| Compound | Space group | System | Functional | Remark | Result |
|---|---|---|---|---|---|
| β-CrPO₄ | - | -1.5% biaxial strain in the (001) plane | GGA-PBEsol | not the ground state | net magnetization 0.50 Bohr magnetons per atom |
| TiSiN₂O | Cc, #9 | - | GGA-PBEsol | - | shortest center-to-vertex distance in the Si coordination polyhedron 1.636 Å; distance from Si to its farthest first-shell neighbor 1.738 Å |
| Zr3SiO8 | P4/mmm | on the lattice of Zr3TiO8 | LDA | - | calculated E_g 0.59 eV |
| Mg₃Cd₃SeTe₅ | P3m1, #156 | +4.5% shear strain between [11-20] and [1-100] | HSE06@PBE | - | calculated E_g 1.74 eV |
| Sc₂InN₃ | P-3m1, #164 | - | GGA-PBE | - | harmonic average of the effective mass of holes over crystal directions 0.411 m0 |
| ordered HgSe₀.₂Te₀.₈ | I4/mmm, #139 | - | PET-OMAD-S (machine-learned potential) | - | c44 8.97 GPa; isotropic Poisson ratio (VRH) 0.358; polycrystalline longitudinal sound velocity 2.728 km/s; polycrystalline transverse sound velocity 1.282 km/s; Debye temperature Θ_D from the average sound velocity 144.4 K |
| NbSnPtS₆ | Cm, #8 | -1.6% biaxial strain in the (010) plane | vdW-DF-cx | - | density of states within about 0.2 eV of the Fermi energy 0.422 states/eV per atom |
| SbTaF₈ | P2/m, #10 | - | SevenNet-0+D3(BJ) (machine-learned potential) | without LO-TO splitting | ω_max(Γ) 681 1/cm |
| CaZrPd4Bi2 | R-3m | +1% biaxial strain in the (0001) plane | GGA-PBEsol | - | perpendicular strain ε_⊥ along the (0001) normal -1.044 % |
| WSe₃ | P4/nmm, #129 | - | GGA-PBE | doubtful | volume 38.1 Å³/atom |
| HfW | Cmmm, #65 | - | GGA-PBEsol | - | volume 17.8 Å³/atom |
| Pb2SbNbO6 | Amm2 | +2% biaxial strain in the (010) plane, other dimensions held | RPBE | - | calculated min. direct gap 1.951 eV |